The (11-20) surface of C2H5CuINS (space group P31c) (ending in Cu over Cu and I, from the bulk band edges) was studied in hybrid DFT (HSE06), where its conduction band minimum below the vacuum level equals 3.43 eV.

Within hybrid DFT (HSE06), the Ca₃As₄ (130) surface (space group Fdd2, orthorhombic) (outermost layer half a plane of As, subsurface 2 Ca (out of 3 Ca) and 2 As, from the bulk band edges) is found to have a conduction band minimum below the vacuum level of 3.19 eV.

Within hybrid DFT (HSE06), the (110) surface of Ba5Nb2O10 (space group Cmc21) (ending in half a plane of Ba4O2 over O, from the bulk band edges) is found to have a conduction band minimum below the vacuum level of 0.10 eV.

the ordered SrSe₀.₂₅S₀.₇₅ (201) surface (space group C2/m, monoclinic) (outermost layer half a plane of Se, subsurface Sr, from the bulk band edges) was studied in r²SCAN+rVV10, where its conduction band minimum below the vacuum level equals 2.54 eV.